First-principles data

[r2SCAN+SOC] La2SnO, (001) film, about 9 Å thick (on the ordered crystal's own axes): calculated electronic band gap = 0.0 eV
[optB88-vdW] orthorhombic Pd3Au4 (010) surface (space group Immm), 7.9 Å film: calculated electronic band gap = 0.0 eV
[HSE06] monoclinic NbVO5 (010) surface (space group P2_1/m), 7.4 Å film: calculated electronic band gap = 3.5 eV
[PBEsol] Ag2In, (101)-oriented film, about 8 Å thick ({610} on the underlying cubic axes): calculated electronic band gap = 0.0 eV
[r2SCAN+D3(BJ)-ATM] KCuO2 (space group Cmcm), (100) surface, 4.5 Å film: calculated electronic band gap = 1.3 eV
[HISS+SOC] monoclinic Y2ScGaN4 (010) surface (space group C2/m), 8.1 Å film: calculated electronic band gap = 2.3 eV
[PBEsol] orthorhombic Mg2PtH4 (space group Fmmm) (remark: doubtful: it relaxed to a cell whose proportions differ from the given one's by over 8%): calculated electronic band gap = 0.0 eV
[rSCAN] orthorhombic V5Tl (space group Cmmm): calculated electronic band gap = 0.0 eV
[PBEsol+SOC] CoOs3Ga (space group Cm): calculated electronic band gap = 0.0 eV
[HSE06] cubic SrSnF6 (001) surface (space group Fm-3m), 13.1 Å film: calculated electronic band gap = 7.5 eV
[HSE06] CuIrS2, (11-20)-oriented film, about 14 Å thick (on the ordered crystal's own axes), with Ru for the outermost Ir: calculated electronic band gap = 0.0 eV
[HSE06] cubic HgSnBi2 (110) surface (space group Fm-3m), 5.4 Å film: calculated electronic band gap = 0.0 eV